First-principles data

compound  space group  case  method  remark  result
the reaction CH3CCH3* → CH3CCH2* + H* on Mo/Si-terminated tetragonal MoSi2(110)  -  -  harmonic transition-state theory on r²SCAN+rVV10//rev-vdW-DF2  the same calculation in rev-vdW-DF2 missed its lab check on barriers  log10 of the forward rate constant in s⁻¹ (200 °C) 5.4; log10 of the forward rate constant in s⁻¹ (300 °C) 6.7; log10 of the forward rate constant in s⁻¹ (400 °C) 7.6; log10 of the backward rate constant in s⁻¹ (300 °C, per site at unit coverages) 5.9
aqueous oxidation of the Si-H bond of Si(SiH3)(OH)2-H (a cluster model of silicon) by H2O2 with HCl  -  microsolvated by 3 additional waters, 1 M etchant with its components preassociated, oxidation via a stepwise route  B3LYP-D4/C-PCM  this method missed its lab check  Gibbs energy rise at 25 °C (between the two points that set ωB97M-V's barrier) 92.9 kJ/mol
rutile TiO2  P42/mnm  vanadium (V, which isn't a vacancy) on Ti's site, net spin 0 μB at charge +1 and 1 μB at charge 0  DD-r²SCAN + one-dimensional multiphonon theory with HSE06 coupling  depends on the cell's size; from an extrapolated curve; other routes probably dominate; such values missed their lab check badly, and real capture can be far faster  direct multiphonon capture cross-section at 300 K (electron capture at charge +1) 1.6e-16 cm²
amorphous In-Ga-Zn-O (In:Ga:Zn = 3:2:1)  -  O atom (bonded to 1 In, 1 Ga and 1 Zn; 3.67 Å from the defect) at interstitial H (charge -1; as H on metal; nearest metals Ga at 1.5 Å, In at 2.3 Å, Ga at 3.4 Å, Ga at 3.7 Å and Zn at 3.8 Å)  HSE06 on r²SCAN geometries  such values missed their lab check; a learned potential made the glass; usually not the lowest form at this charge; includes a lasting rearrangement of the glass  quadrupole coupling C_Q of ¹⁷O 6.39 MHz
the reaction HCHO* → HCO* + H* on Mo(110) precovered with 2.3 (EtCp) per nm²  -  1.75 nm² cell  RPBE//rev-vdW-DF2  -  activation barrier from the adsorbed reactant 0.55 eV; reverse activation barrier from the separately adsorbed products 0.65 eV
an O vacancy with added F near the interface of amorphous La2O3 on amorphous SiO2  -  1.8 Å into the amorphous La2O3 from interface 1  r²SCAN  one site in one model; a nearby site is lower; a lower state of another sort isn't counted; includes a wider rearrangement of the stack; not checked against measurements  binding energy (positive if bound) relative to a free F atom (charge +1 before and after) 7.55 eV
In3AlAs4  P-43m  Nb on Al's site, an ordered alloy  r²SCAN+rVV10 with HSE06 band edges  -  zero phonon line (hole capture at charge 0) 0.57 eV; relaxation energy (hole capture at charge 0) 0.12 eV; emission width at 300 K (hole capture at charge 0) 0.18 eV
amorphous In-Ga-Zn oxide (In:Ga:Zn = 1:2:1)  -  O atom (neighbours Zn at 1.95 Å (which has 4 O), Ga at 1.95 Å (5 O), Ga at 2.02 Å (5 O), Zn at 2.03 Å (4 O)), defect-free, quenched sample 8  r²SCAN  not checked against measurements; a learned potential made the glass  initial-state O 1s binding-energy shift (relative to its element's mean in the defect-free film) 0.78 eV
an adlayer of vtms on Al/Cu-terminated θ-CuAl2(101)  -  1.88 nm² cell, vtms: vinyltrimethylsilane, SiC5H12  rev-vdW-DF2  -  work function (2.1 per nm²) 4.11 eV; mean Bader charge per adsorbate (2.1 per nm²) -1.29 e; work function (2.7 per nm²) 4.14 eV; mean Bader charge per adsorbate (2.7 per nm²) -1.26 e
amorphous oxide of Ga and Zn in the atomic ratio 1:5  -  Ga atom (neighbours O at 1.86, 1.92 and 2.05 Å; H at 1.71 Å; nearest metal Ga at 2.58 Å; 1.43 Å from the defect) at an O vacancy holding one H (charge -1; as H on metal; the missing O was bonded to 2 Ga and 1 Zn; nearest metals Ga at 1.4 Å, Ga at 1.6 Å, Zn at 1.7 Å, Zn at 3.2 Å and Zn at 3.3 Å)  LAK on r²SCAN geometries  such values missed their lab check; a learned potential made the glass; it may ionize in a larger cell; metals trap two of the electrons, and in HSE06 such forms are almost never as stable as charge +1  quadrupole coupling C_Q of ⁷¹Ga 9.9 MHz; field-gradient asymmetry η 0.65
unsupported 6-cation-layer ZrO2 (101) slab cleaved from the tetragonal P42/nmc phase  -  indexed on a 3.6 × 3.6 × 5.2 Å cell, with 2 H2O taken up on each face, doped with 1 Ti for Zr per 45 Å² cell, dopants in the outermost cation layer  PBEsol on r²SCAN+rVV10 geometries  not checked against measurements  solution energy (taking up rutile TiO2 and giving off monoclinic ZrO2) -0.223 eV per Ti
reduced-density amorphous InGaZnO4 (ρ = 5.53 g cm⁻³)  -  H atom (neighbours Zn at 1.72 Å (which has 3 O), In at 1.96 Å (4 O); nearest O at 2.44 and 2.46 Å) at an O vacancy with one H 2.2 Å away (charge -1; as H on metal; the missing O was bonded to 2 In and 1 Ga; the metals nearest to the vacant site are In at 1.4 Å, In at 1.9 Å, Ga at 2.9 Å, Zn at 3.0 Å and Ga at 3.1 Å)  LAK on r²SCAN geometries  such values missed their lab check, which had only other elements; a learned potential made the glass; it may ionize in a larger cell; metals trap two of the electrons, and in HSE06 such forms are almost never as stable as charge +1  quadrupole coupling C_Q of ²H -0.037 MHz; field-gradient asymmetry η 0.69